Calculated properties

## zinc-blende AlAs (#216), boron substitutional on arsenic, -2 charge state, 1 × 10²⁰ defects per cm³, excluding phonon scattering by free carriers
PBEsol (partly with r2SCAN force constants) + T-matrix and Boltzmann transport results
remark: the same calculation in r2SCAN missed its lab check on dopants that give free carriers; the defect's scattering is probably a little low
mean phonon-defect scattering rate τ⁻¹ at a frequency of 0.5 THz: 0.020 ns⁻¹
mean phonon-defect scattering rate τ⁻¹ at a frequency of 1 THz: 0.35 ns⁻¹
mean phonon-defect scattering rate τ⁻¹ at a frequency of 1.5 THz: 1.8 ns⁻¹
mean phonon-defect scattering rate τ⁻¹ at a frequency of 2 THz: 7.9 ns⁻¹
mean phonon-defect scattering rate τ⁻¹ at a frequency of 3 THz: 70 ns⁻¹
mean phonon-defect scattering rate τ⁻¹ at a frequency of 4 THz: 110 ns⁻¹

## O in place of one Al atom in the top plane of the Al/Ir-terminated IrAl(110) surface, O relaxes off the site
r2SCAN+rVV10 on rescaled rev-vdW-DF2 geometries results
remark: the same calculation in rev-vdW-DF2 missed its lab check on pure metals; reference state: a whole plane shifted sideways, so it may depend on the slab's size
energy change on moving the impurity to this site from an equivalent site 4.4 Å below the surface: -2.55 eV

## a-InGaO (In:Ga = 2:1), In atom (neighbours O at 2.16, 2.20, 2.24, 2.24 and 2.27 Å; H at 1.90 Å; nearest metal In at 3.27 Å; 1.9 Å from the defect) at an O vacancy holding two H (charge +2; as one H on metal and a hydroxyl; the missing O was bonded to 4 In; nearest metals In at 2.1 Å, In at 2.2 Å, In at 2.3 Å, In at 2.6 Å and In at 3.6 Å)
LAK ΔSCF on r2SCAN geometries results
remark: not checked against measurements; a learned potential made the glass; without the cell's charged background, about 0.2 eV higher per unit of positive charge
In 3d binding energy relative to the average for indium in the defect-free film: 0.12 eV

## gas-phase dissociation InCl2(OSiMe3)⁻ → InCl2 + OSiMe3⁻
ωB97M-V//ωB97X-D3(BJ) results
remark: not checked against measurements
reaction energy for dissociation at 0 K: 3.07 eV

## bare W(110), surface W atom (bonded to H and 10 W, and to C of the adsorbate; level with the adsorbate-free surface's top heavy atom) beside reacted SiH(NMe2)3 (split into C6H18N3Si (on W) and H (on W)), coverage 0.88 per nm²
r2SCAN ΔSCF on r2SCAN+rVV10 geometries results
remark: its lab check passed, but had no case like this; other products may be lower
W 4f7/2 core-level binding energy relative to E$_{F}$ (calibrated against one experimental peak): 31.34 eV
tungsten 4f7/2 core-electron binding energy shift (ΔCEBE) from the same level in the substrate: -0.05 eV
initial-state part of BE(W 4f7/2) − BE(substrate W 4f7/2): 0.05 eV
W 4f7/2 final-state shift vs. the substrate line: -0.10 eV

## rearranged configuration of a-Si$_{3}$N$_{4}$ with surface NH$_{2}$ and NH after HF adsorption at 6.9 molecules/nm², reaction HF(g) → HF(surface, split or whole), 1.16 nm² slab cell
r2SCAN+rVV10 results
remark: not checked against measurements; a rebuilt layer, which a real surface needn't reach; its edge-sharing tetrahedra may be unusually reactive; one patch of a glass that a learned potential made
average reaction energy from zero to this coverage: -1.84 eV
mean energy change of the reaction on going from 5.2 nm⁻² to this coverage: -1.34 eV

## amorphous indium gallium zinc oxide with an atomic ratio of In:Ga:Zn = 1:3:6, O atom (bonded to 1 Ga and 2 Zn; 3.62 Å from the defect) at interstitial H (charge -1; as a hydroxyl; nearest metals Zn at 2.3 Å, Zn at 2.4 Å, Ga at 2.4 Å, Zn at 2.7 Å and Zn at 2.9 Å)
LAK on r2SCAN geometries results
remark: such values missed their lab check; a learned potential made the glass; metals trap two of the electrons, and in HSE06 such forms are almost never as stable as charge +1
¹⁷O C_Q: 5.17 MHz

## one Sc atom on a substrate-free 1H-TaS$_{2}$ single layer with an isolated S vacancy in the upper atomic plane of S
RPBE on rev-vdW-DF2 geometries results
remark: the same calculation in r2SCAN+rVV10 missed its lab check; a site away from the opening is lower
binding energy at the global-minimum site with respect to the free atom, positive if bound: 4.97 eV
most favorable site energy, adatom on the perfect sheet as reference: 0.69 eV